Simulation summary

a mean-field microkinetic model on rev-vdW-DF2 (worse than guessing on published processes) gives Ru deposition on an Ru(0001) substrate by thermal ALD with sequential exposures to Ru(CH2CHCHCH2)(CO)3 and then HCHO (doses: 10 Pa for 2 s then 100 Pa for 10 s, with 5 s purges) (remark: this model missed its lab check; the precursor already loosens a ligand as it lands; the model has no sink for the precursor's carbon, so any that stays limits growth; no growth of Ru, with solid C favoured; that may be false, as this functional puts deposition too far uphill) a net Ru growth per cycle at 300 °C of 0.014 atoms/nm² and a net Ru growth per cycle at 400 °C of 0.045 atoms/nm².